First-principles data

## ZnAlAsS (Pca21), (010) surface
r2SCAN results
ionization potential: 5.57 eV

## Li5GaGe2O8 (P21, #4)
r2SCAN results
volume per atom: 10.6 Å³ per atom

## Ba2Ti11O24 (P-1)
HSE06 results
calculated band gap in the presence of spin-orbit coupling: 4.24 eV
theoretical density: 4.44 g cm⁻³
energy above the lowest-energy combination of other phases: 54 meV atom⁻¹

## Ti2Si (I4/mcm, #140)
r2SCAN results
elastic shear modulus: 109 GPa
Young's modulus (Y): 263 GPa

## PbAc2I2 (P-3m1, #164)
r2SCAN+rVV10 results
calculated band-gap energy: 0.55 eV

## PtSe (P42/mmc, #131), (101) slab
r2SCAN+rVV10 results
specific surface energy: 0.93 J m-2

## CrMnCoSi (F-43m)
r2SCAN results
largest atomic magnetic moment: 2.22 Bohr magnetons
magnetisation μ_0M: 0.52 T
unsigned degree of spin polarisation at E_F: 100 %

## MgCoSi2 (Cmcm, #63), (170) slab, spin polarisation off
r2SCAN results
specific surface energy: 1.45 J m-2

## M-GdNbO4, ion: H, by: interstitial, directions: 1
a search for hops corrected in HSE06 (with a learned potential, which alone relaxed some or all structures) results
HSE06 migration barrier of interstitial H along the lowest-energy path: 0.411 eV

## RbPrCdTe3 (Cmcm, #63)
r2SCAN results
high-frequency dielectric constant ε_∞ (r2SCAN): 6.27

## PrEu (P-6m2, #187), (20-21) slab
r2SCAN results
specific surface energy: 0.70 J m-2

## SrGeN2 (P21/c, #14)
the study of doping limits (r2SCAN+rVV10, against HSE06's band edges) results
E_pin(p-type) − E_VBM: 1.16 eV

## YNi2Si2 (I4/mmm, #139)
r2SCAN results
enthalpy of formation: -0.87 eV atom⁻¹

## Ti8C3N2 (C2/m, #12)
r2SCAN results
net magnetization: 0.00 μB/atom

## Cu8Ge3 (C2/m)
r2SCAN+rVV10 results
elastic shear modulus: 43 GPa
Young's modulus (Y): 118 GPa

## Cu2MgSiSe3S (Pmn21, #31)
r2SCAN+rVV10 results
theoretical density: 4.48 g cm⁻³
energy above the lowest-energy combination of other phases: 23 meV atom⁻¹
atomisation energy per atom: 3.93 eV atom⁻¹

## Zr3GeC (Cmcm, #63)
r2SCAN results
elastic shear modulus: 96 GPa
Young's modulus (Y): 237 GPa

## Mn2Pt5Ge (Pbam)
r2SCAN results
elastic shear modulus: 71 GPa
Young's modulus (Y): 192 GPa

## Hf8N7H (Fm-3m, #225)
r2SCAN results
calculated band-gap energy: 0.00 eV

## Mg2FeAlTi2(PO4)6 (R3, #146)
r2SCAN+U results
remark: the magnetic order is undecided
largest atomic magnetic moment: 4.02 Bohr magnetons
magnetisation μ_0M: 0.14 T
energy change from FM to the most stable non-FM ordering: 0.0 meV per magnetic atom

## V (Im-3m, #229), (110) slab
r2SCAN results
vacuum work function: 4.87 eV
experiment: V (Im-3m): work function 4.44 eV (contact potential)

## MgZr3N4 (I4/mmm, #139), neutral vacancy on the N sublattice
r2SCAN results
change in net magnetic moment per vacancy: 0.00 Bohr magnetons

## Cs2CaTe2 (Ibam, #72)
HSE06 results
calculated band-gap energy: 2.93 eV

## MoCoP (Pnma, #62), (210) slab
r2SCAN results
vacuum work function: 4.61 eV